Simulation summary

| crystal | system | functional | birefringence | experiment |
|---|---|---|---|---|
| chalcopyrite AGS | r2SCAN-optimized structure | r2SCAN with independent particles and G0W0's gap, at 589 nm | 0.0489 | size of the birefringence = 0.054 (at 10600 nm) |